Calculated properties

W2CuErO8 (No. 13) | r2SCAN meta-GGA | distance to the next valence band 0.17 eV
C5H4N2O2 (Pnma) | r²SCAN+rVV10 | distance to the next valence band 0.00 eV
CuAgBa2S2F2 (No. 115) | r2SCAN meta-GGA | distance to the next valence band 0.00 eV
K2MgZr2Se6 (C2/m) | r²SCAN+rVV10 | distance to the next valence band 0.00 eV
C5H4BrNO3 (No. 33) | r²SCAN+rVV10 | distance to the next valence band 0.00 eV
α-ZnP2 (P43212) | r2SCAN meta-GGA | distance to the next valence band 0.00 eV
zircon VErO4 | r2SCAN meta-GGA | distance to the next valence band 0.08 eV
RuMo2Se4 (P-1) | r2SCAN meta-GGA | distance to the next valence band 0.00 eV
ScLi2NaBr6 (No. 5) | r²SCAN+rVV10 | distance to the next valence band 0.00 eV
Tl3LiTe2Se6 (No. 12) | r²SCAN+rVV10 | distance to the next valence band 0.62 eV
C12H26Cl2N2O4Pd (No. 2) | r²SCAN+rVV10 | distance to the next valence band 0.09 eV
Cs3YSc2Se6 (C2/m) | r²SCAN+rVV10 | distance to the next valence band 0.00 eV